Simulation summary

## TaMoRu2Co2 in Imm2
PET-OMat-S (machine-learned potential) results
softest optical mode frequency at q = 0 (negative if unstable): -87.39 1/cm

## MnCoNi6 in P4/mmm, -1% uniaxial strain along [110]
GGA-PBEsol results
mean ε_trans: 0.269 %